Simulation summary

[r2SCAN+rVV10] Te8IBr [P1, #1]: volume per atom = 35.2 Å³ per atom
[DFT-r2SCAN] Cd2PdSr5 [Fmmm, #69]: volume per atom = 36.6 Å³ per atom